Calculations on Te_Cl (next to 6 K) in CsK5Cl6 (cesium potassium chloride) (space group C2/m) (doped with 16.7% tellurium) with PBE (remark: doubtful: the moment doesn't fit the electron count, so bands are partly filled on this k-mesh) yield a net spin moment of the cell of 0.600 μB and a largest spin moment on one atom of 0.222 μB.
With r2SCANh, we obtain for Sn_Sb in K2Sb2Al2O7 (space group P-3m1) (1/4 substitution) a net spin moment of the cell of 1 μB and a largest spin moment on one atom of 0.376 μB.